BaSrYSbO6 in F-43m by AFQMC on the volume (with the RPA's size correction) => bulk modulus by AFQMC 144.4 GPa, volume by AFQMC 14.58 Å³ per atom, correction by AFQMC to the volume -0.6 %
In2AlN3 in Cmc21 by AFQMC on the volume (with the RPA's size correction) => bulk modulus by AFQMC 167.4 GPa, volume by AFQMC 13.56 Å³ per atom, correction by AFQMC to the volume -0.2 %
trigonal GaSiO3 in P-31m by AFQMC on the volume (with the RPA's size correction and r²SCAN's curve) => bulk modulus by AFQMC 156.6 GPa, volume by AFQMC 11.42 Å³ per atom
tetragonal Cu2InAlS4 in I-4 by AFQMC on the volume (with the RPA's size correction) => bulk modulus by AFQMC 74.6 GPa, volume by AFQMC 19.76 Å³ per atom, correction by AFQMC to the volume 0.1 %